| Compound | Symmetry | Case | Functional | Remark | Result | experimental value |
|---|---|---|---|---|---|---|
| IrB | P-6m2 | - | TM | - | density of states within about 0.4 eV of the Fermi level 0.348 states/eV per atom | - |
| MgY2HfO6 | P21/c | - | PBEsol | - | transverse speed of sound in a polycrystal 3.463 km/s; elastic Debye temperature 502.3 K | - |
| La3Ru | Pnma | Pt substituting for Ru, 1 in 8 | r2SCAN | - | substitution energy -1.69 eV | - |
| Ga6P3As2Sb | Cm | substitutional S on the As site (S(As)) (site 2 of 2), sublattice concentration 1/6 | r2SCAN | doubtful | substitution energy 0.27 eV | - |
| Pt2Sn3 | P63/mmc | substitutional Cu on the Pt site (Cu(Pt)), doped with 8.33% copper | vdW-DF3-opt2 | - | density of states within about 0.4 eV of the Fermi level 0.321 states/eV per atom | - |
| Ge | P43212 | - | PBEsol | - | lattice constant a 5.925 Å | a = 5.93, c = 6.98 Å (st12) |
| KBiSe2 | R3m | (11-20) facet, film thickness 4.2 Å | r2SCAN | - | surface energy 0.25 J/m² | - |
| K2CaCdSb2 | P-4m2 | substitutional Bi on the Cd site (Bi(Cd)), sublattice concentration 1/4 | vdW-DF-cx | doubtful: it includes the strain energy of another functional's geometry | substitution energy 1.21 eV | - |
| CoNiZnGe | F-43m | neutral Ge-on-Co antisite defect (Ge(Co)), simulation box of 32 atoms | r2SCAN | - | mean outward shift of the defect site's first shell of neighbours 0.098 Å; largest shift of a host atom 0.129 Å | - |
| WRuB4 | P-6m2 | (11-20) surface, 8.7 Å film | r2SCAN | - | work function 4.77 eV | - |
| V2NiAu | P4/mmm | neutral vanadium-on-Au antisite defect, simulation box of 32 atoms | r²SCAN+rVV10 | - | density of states within about 0.4 eV of the Fermi level 1.019 states/eV per atom | - |
| Pd3In2Sb | - | (110) surface slab, ca. 12 Å thick, in the ordered crystal's own setting | rVV10 | - | density of states within about 0.2 eV of the Fermi level 0.485 states/eV per atom | - |
| Pd3Te2 | Cmcm | (110) facet, film thickness 7.4 Å | HSE06 | - | density of states within about 0.2 eV of the Fermi level 0.302 states/eV per atom | - |
| CsCuSe | Cmcm | - | r²SCAN+rVV10+SOC | doubtful: it includes the strain energy of another functional's geometry | formation energy -0.82 eV per atom | - |
| Ca4PdAg | P4/mcc | substitutional Zn on the Pd site (Zn(Pd)), sublattice concentration 1/4 | r2SCAN | - | density of states within about 0.4 eV of the Fermi level 0.672 states/eV per atom | - |
| Cu5Ge | C2/m | (100) facet, film thickness 11.4 Å | HSE12s | - | calculated band gap 0.00 eV | - |
| Pd13Cu3 | Amm2 | - | SOGGA | - | density of states within about 0.4 eV of the Fermi level 1.482 states/eV per atom | - |
| TiNbWAl9 | Cm | neutral Al vacancy (next to 8 Al, 1 Nb and 3 Ti), 36-atom cell | LDA | - | density of states within about 0.4 eV of the Fermi level 0.360 states/eV per atom | - |
| Ti2Nb4CN5 | P1 | neutral Nb vacancy (V(Nb)) (site 1 of 4), simulation box of 36 atoms | r2SCAN | - | density of states within about 0.4 eV of the Fermi level 0.358 states/eV per atom | - |
| La4Co2PdAuC2 | I4/mmm | - | TPSS | - | density of states within about 0.4 eV of the Fermi level 0.583 states/eV per atom | - |
| BaCaMg | C2/m | - | HSE06 | - | density of states within about 0.4 eV of the Fermi level 0.995 states/eV per atom | - |
| ordered KHgAs0.5Sb0.5 | P3m1 | (11-20) facet, film thickness 9.3 Å | vdW-DF3-opt2 | - | electron affinity 3.36 eV | - |
| Y5PdTe4 | - | (110) surface slab, approximately 13 Å thick, indexed in the ordered unit cell, with S on the outermost Te sites | PBEsol | - | work function 3.02 eV | - |
| RaCoO6At | P312 | (11-20) facet, film thickness 5.2 Å | PBEsol | - | electron affinity 4.99 eV | - |
| 2H-WTe2 | - | substitutional Pt on the W site (Pt(W)), sublattice concentration 1/8 | rVV10 | - | substitution energy 0.80 eV | - |
| Nb6IrNi | Pm-3 | - | r2SCAN | - | lattice constant a 5.109 Å | - |
| Nb5TiC6 | C2/m | (010) facet, film thickness 9.4 Å | PBEsol | - | density of states within about 0.2 eV of the Fermi level 0.417 states/eV per atom | - |
| HfZr2B6 | P-31m | neutral B vacancy (V(B)), supercell size: 27 atoms, reference: pure elements | HSE06 | doubtful: it includes the strain energy of another functional's geometry | formation energy 3.79 eV | - |
| Ta2Nb7 | C2/m | (010) facet, film thickness 4.6 Å | HSE06 | - | work function 4.51 eV | - |
| Nb2CoSi2 | C2/m | (001) surface, 15.9 Å film | HSE06 | - | calculated band gap 0.00 eV | - |
| PtNi3 | C2/m | (010) facet, film thickness 5.2 Å | r2SCAN | - | work function 4.55 eV | - |
| Nb2W4Mo3 | P-3m1 | neutral W-on-Mo antisite defect (W(Mo)) (next to 8 W), simulation box of 36 atoms | SOGGA | - | density of states within about 0.4 eV of the Fermi level 0.471 states/eV per atom | - |